Calculated properties

Ag2In2TeSe3 (C2) / HSE06 with independent particles, at long wavelengths / long-wavelength birefringence in the independent-particle approximation with HSE06 bands: 0.022 / n(0) (HSE06, IPA): 2.66
RbGdS4 (P4/nbm, tetragonal) / HSE06 with independent particles, at long wavelengths / long-wavelength birefringence in the independent-particle approximation with HSE06 bands: 0.291 / n(0) (HSE06, IPA): 2.26
LiCuO (I4/mmm, tetragonal) / HSE06 with independent particles, at long wavelengths / long-wavelength birefringence in the independent-particle approximation with HSE06 bands: 0.049 / n(0) (HSE06, IPA): 2.10
zinc telluride / HSE06 with independent particles, at long wavelengths / long-wavelength birefringence in the independent-particle approximation with HSE06 bands: 0.000 / n(0) (HSE06, IPA): 2.64 [experiment: refractive index 2.72 (zincblende, at 2870 nm)]
melilite-type Ba2MgGe2O7 / HSE06 with independent particles, at long wavelengths / long-wavelength birefringence in the independent-particle approximation with HSE06 bands: 0.034 / n(0) (HSE06, IPA): 1.69
NiVF6 (R-3) / HSE06 with independent particles, at long wavelengths / long-wavelength birefringence in the independent-particle approximation with HSE06 bands: 0.033 / n(0) (HSE06, IPA): 1.64
NdAg3Te3 (R-3) / HSE06 with independent particles, at long wavelengths / long-wavelength birefringence in the independent-particle approximation with HSE06 bands: 0.084 / n(0) (HSE06, IPA): 3.02